[PBEsol] MoAs [P-6m2]: K0 = 203 GPa
[r²SCAN] In4S4TeSe [Imm2]: static dielectric constant = 7.8
[MACE-MPA-0 (machine-learned potential)] ScCoFeGe2 [I-4m2], -2.25% equibiaxial strain in (001) (remark: without LO-TO splitting): highest-frequency Γ mode without LO–TO splitting = 264 cm⁻¹
[r²SCAN-L] Mg2CdZnSe2S2 [C2]: atomic volume = 24.0 Å³ per atom